Calculated properties

| formula | case | method | remark | Arrhenius activation energy of molecular desorption (250 °C) [eV] | log10 of the rate constant of molecular desorption in s⁻¹ (150 °C) | log10 of the rate constant of molecular desorption in s⁻¹ (250 °C) | log10 of the rate constant of molecular desorption in s⁻¹ (350 °C) | log10 of the rate constant of molecular desorption in s⁻¹ (450 °C) |
|---|---|---|---|---|---|---|---|---|
| amorphous HfO2 surface bearing 6.7 OH groups per nm² | acetone adsorbed, 1.19 nm² surface unit cell | transition-state theory on rev-vdW-DF2//r2SCAN+rVV10 | not checked against measurements; one patch of a glass that a learned potential made | 0.78 | 7.9 | 9.7 | 10.9 | 11.7 |